Calculations on the reaction Zr(NMe2)4 → C8H23N4Zr* + H* (by C-H scission; Zr(NMe2)4 = tetrakis(dimethylamido)zirconium) at a full inhibitor layer of aniline (bound by aniline → C6H6N* + ½ H2; 2.7 per nm²), less one molecule per cell, on bare (110) face of tungsten (lateral cell area: 1.48 nm²) with r2SCAN+rVV10 (remark: not checked against measurements) yield a transition-state energy (relative to the separated reactants) of -0.41 eV, a shift of the transition-state energy by the inhibitor (inhibited less uninhibited surface, each at its best site) of 3.37 eV and a reaction energy (from the separated reactants to the adsorbed products) of -1.72 eV.
Calculations on the reaction O-H* + Hf(NMe2)4 → O-Hf(NMe2)3* + HNMe2 (Hf(NMe2)4 = tetrakis(dimethylamido)hafnium) at a full inhibitor layer of dichlorodimethylsilane (bound by SiMe2Cl2 + H* → SiC2H6Cl* + HCl; 3.3 per nm²), less one molecule per cell, on amorphous HfO2 with 6.7 OH per nm² (1.19 nm² cell) with r2SCAN+rVV10 (remark: not checked against measurements; one patch of a glass that a learned potential made; the top may be a constrained point on the way into the layer) yield a transition-state energy (relative to the separated reactants) of -0.38 eV, an activation barrier (from the adsorbed state) of 0.37 eV and a shift of the transition-state energy by the inhibitor (inhibited less uninhibited surface, each at its best site) of 1.67 eV.